When In2Sn2O6IBr in Fmmm is calculated with SevenNet-0 (machine-learned potential), the Voigt–Reuss–Hill shear modulus is 37.31 GPa, the Young's modulus (Voigt–Reuss–Hill average) is 98.40 GPa, the maximum zone-centre phonon frequency ω_max of the modelled cell is 616.4 cm⁻¹ and the E_mix (ref. InSnO3Br and InSnO3I, both Pmmm) is 2.810 meV atom⁻¹.
We ran PET-OMAD-S (machine-learned potential) on AlGa3Sb4 in P-43m and found that its Voigt–Reuss–Hill shear modulus is 27.01 GPa, its Young's modulus (Voigt–Reuss–Hill average) is 68.30 GPa, its E_mix (ref. GaSb and AlSb, both F-43m) is 2.857 meV atom⁻¹, its Poisson's ratio νH in the Hill approximation is 0.265, its Vickers hardness (empirical model) is 4.078 GPa and its polycrystalline longitudinal sound velocity is 4.014 km s⁻¹.
When Pb4Te3Se in Pmmm is calculated with PBEsol, the Voigt–Reuss–Hill shear modulus is 27.67 GPa, the Young's modulus (Voigt–Reuss–Hill average) is 69.31 GPa, the Poisson's ratio νH in the Hill approximation is 0.253, the polycrystalline longitudinal sound velocity is 3.170 km s⁻¹, the speed of sound (shear waves, polycrystal) is 1.824 km s⁻¹ and the elastic Debye temperature θD is 189.5 K.
We ran MACE-MPA-0 (machine-learned potential) on WMo2Si6 in C222 and found that its Voigt–Reuss–Hill shear modulus is 182.1 GPa, its Young's modulus (Voigt–Reuss–Hill average) is 449.6 GPa, its Poisson's ratio νH in the Hill approximation is 0.235, its polycrystalline longitudinal sound velocity is 8.385 km s⁻¹, its speed of sound (shear waves, polycrystal) is 4.936 km s⁻¹ and its elastic Debye temperature θD is 685.0 K.
When HfZr in R-3m is calculated with PET-OMAD-S (machine-learned potential), the Voigt–Reuss–Hill shear modulus is 19.68 GPa, the Young's modulus (Voigt–Reuss–Hill average) is 55.23 GPa, the C11 is 136.0 GPa, the C12 is 79.72 GPa, the C13 is 69.55 GPa and the C33 is 148.2 GPa.
We ran PET-OMAD-S (machine-learned potential) on Ru4Cu3Ag in R-3m and found that its Voigt–Reuss–Hill shear modulus is 76.27 GPa, its Young's modulus (Voigt–Reuss–Hill average) is 205.8 GPa, its C11 is 363.4 GPa, its C12 is 228.5 GPa, its C13 is 130.5 GPa and its C33 is 357.1 GPa.
When BaSrRuO4 in I4mm is calculated with MACE-MPA-0 (machine-learned potential), the Voigt–Reuss–Hill shear modulus is 40.52 GPa, the Young's modulus (Voigt–Reuss–Hill average) is 107.5 GPa, the C11 is 145.2 GPa, the C12 is 78.62 GPa, the C13 is 77.89 GPa and the C33 is 172.5 GPa.
We ran PET-OMat-S (machine-learned potential) on CoNi4 in C2/m and found that its Voigt–Reuss–Hill shear modulus is 97.99 GPa, its Young's modulus (Voigt–Reuss–Hill average) is 252.4 GPa, its Poisson's ratio νH in the Hill approximation is 0.288, its polycrystalline longitudinal sound velocity is 6.029 km s⁻¹, its speed of sound (shear waves, polycrystal) is 3.289 km s⁻¹ and its elastic Debye temperature θD is 494.6 K.
When Ga4As2BrCl in Pm is calculated with MACE-MPA-0 (machine-learned potential) (remark: doubtful: it relaxed to a cell whose proportions differ from the given one's by over 8%), the Voigt–Reuss–Hill shear modulus is 9.87 GPa, the Young's modulus (Voigt–Reuss–Hill average) is 25.20 GPa, the maximum zone-centre phonon frequency ω_max of the modelled cell is 235.0 cm⁻¹, the E_mix (ref. Ga2AsCl and Ga2AsBr, both Pmn21) is 1.586 meV atom⁻¹, the Poisson's ratio νH in the Hill approximation is 0.277 and the polycrystalline longitudinal sound velocity is 2.909 km s⁻¹.
When Y2TaNbO8 in P1 is calculated with MACE-MPA-0 (machine-learned potential), the Voigt–Reuss–Hill shear modulus is 70.84 GPa, the Young's modulus (Voigt–Reuss–Hill average) is 182.8 GPa, the maximum zone-centre phonon frequency ω_max of the modelled cell is 742.9 cm⁻¹ and the E_mix (ref. YNbO4 and YTaO4, both P21) is -0.132 meV atom⁻¹.
When Cs2SnI6 in Fm-3m is calculated with PET-OMat-S (machine-learned potential), the Voigt–Reuss–Hill shear modulus is 2.48 GPa, the Young's modulus (Voigt–Reuss–Hill average) is 6.51 GPa, the C11 is 7.82 GPa, the C12 is 4.75 GPa, the C44 is 3.43 GPa and the Poisson's ratio νH in the Hill approximation is 0.312.
When Pb4TeS3 in Pm-3m is calculated with r2SCAN, the Voigt–Reuss–Hill shear modulus is 29.98 GPa, the Young's modulus (Voigt–Reuss–Hill average) is 75.93 GPa, the Poisson's ratio νH in the Hill approximation is 0.266, the polycrystalline longitudinal sound velocity is 3.522 km s⁻¹, the speed of sound (shear waves, polycrystal) is 1.988 km s⁻¹ and the elastic Debye temperature θD is 214.8 K.
When PdPt3Ge2Si2 in Pm is calculated with PET-MAD-S 1.6 (machine-learned potential), the Voigt–Reuss–Hill shear modulus is 52.69 GPa, the Young's modulus (Voigt–Reuss–Hill average) is 141.4 GPa, the maximum zone-centre phonon frequency ω_max of the modelled cell is 376.2 cm⁻¹ and the E_mix (ref. Pd2GeSi and Pt2GeSi, both Pmn21) is -15.20 meV atom⁻¹.
We ran PBE on InAlAsSb in Pmm2 and found that its Voigt–Reuss–Hill shear modulus is 25.75 GPa and its Young's modulus (Voigt–Reuss–Hill average) is 65.21 GPa.
We ran PBEsol on HgZnS2 in Cm and found that its Voigt–Reuss–Hill shear modulus is 18.98 GPa, its Young's modulus (Voigt–Reuss–Hill average) is 52.23 GPa and its Poisson's ratio νH in the Hill approximation is 0.376.
When Mg4ZnHg3Se2Te6 in Cm is calculated with MACE-MPA-0 (machine-learned potential), the Voigt–Reuss–Hill shear modulus is 14.18 GPa, the Young's modulus (Voigt–Reuss–Hill average) is 37.65 GPa, the maximum zone-centre phonon frequency ω_max of the modelled cell is 245.5 cm⁻¹, the E_mix (ref. Mg2Hg2SeTe3 and Mg2Zn2SeTe3, both Pmm2) is 1.805 meV atom⁻¹, the Poisson's ratio νH in the Hill approximation is 0.327 and the polycrystalline longitudinal sound velocity is 3.235 km s⁻¹.
When TiCoPtAl in Pmmm is calculated with EAM (force field) (remark: doubtful: it relaxed to a cell whose proportions differ from the given one's by over 8%), the Voigt–Reuss–Hill shear modulus is 56.03 GPa, the Young's modulus (Voigt–Reuss–Hill average) is 151.6 GPa and the Poisson's ratio νH in the Hill approximation is 0.353.
We ran SevenNet-0 (machine-learned potential) on FeCo4 in I4/mmm and found that its Voigt–Reuss–Hill shear modulus is 85.06 GPa, its Young's modulus (Voigt–Reuss–Hill average) is 217.8 GPa, its C11 is 279.6 GPa, its C12 is 74.20 GPa, its C13 is 135.4 GPa and its C33 is 237.4 GPa.
When TiNbGe4 in F222 is calculated with PET-MAD-S 1.6 (machine-learned potential), the Voigt–Reuss–Hill shear modulus is 91.46 GPa and the Young's modulus (Voigt–Reuss–Hill average) is 219.4 GPa.
We ran CHGNet 0.3.0 (machine-learned potential) on TiVMo2O8 in P-1 (remark: doubtful: it relaxed to a cell whose proportions differ from the given one's by over 8%) and found that its Voigt–Reuss–Hill shear modulus is 47.32 GPa, its Young's modulus (Voigt–Reuss–Hill average) is 129.9 GPa, its maximum zone-centre phonon frequency ω_max of the modelled cell is 612.6 cm⁻¹, its Poisson's ratio νH in the Hill approximation is 0.372, its polycrystalline longitudinal sound velocity is 6.765 km s⁻¹ and its speed of sound (shear waves, polycrystal) is 3.049 km s⁻¹.
When Cd5S2Se2Te in I-4m2 is calculated with PBEsol, the Voigt–Reuss–Hill shear modulus is 15.61 GPa, the Young's modulus (Voigt–Reuss–Hill average) is 42.61 GPa, the C11 is 80.39 GPa, the C12 is 32.63 GPa and the C13 is 46.41 GPa.
When L12 PtNi3 in Pm-3m is calculated with EAM (force field), the Voigt–Reuss–Hill shear modulus is 70.12 GPa, the Young's modulus (Voigt–Reuss–Hill average) is 189.4 GPa, the C11 is 263.0 GPa, the C12 is 185.1 GPa, the C44 is 103.9 GPa and the Poisson's ratio νH in the Hill approximation is 0.350.
We ran PET-OMat-S+D3(BJ) (machine-learned potential) on InGaAlAs3 in Pm and found that its Voigt–Reuss–Hill shear modulus is 32.37 GPa, its Young's modulus (Voigt–Reuss–Hill average) is 83.01 GPa, its Poisson's ratio νH in the Hill approximation is 0.282, its Vickers hardness (empirical model) is 4.888 GPa, its polycrystalline longitudinal sound velocity is 4.665 km s⁻¹ and its speed of sound (shear waves, polycrystal) is 2.570 km s⁻¹.
When Ca2Ti2MnO8 in C2/m is calculated with PET-OMat-S+D3(BJ) (machine-learned potential), the Voigt–Reuss–Hill shear modulus is 52.83 GPa, the Young's modulus (Voigt–Reuss–Hill average) is 139.5 GPa, the maximum zone-centre phonon frequency ω_max of the modelled cell is 669.1 cm⁻¹, the E_mix (ref. Ca2Mn3O8 and Ca2Ti3O8, both C2/m) is -4.492 meV atom⁻¹, the Poisson's ratio νH in the Hill approximation is 0.320 and the polycrystalline longitudinal sound velocity is 7.263 km s⁻¹.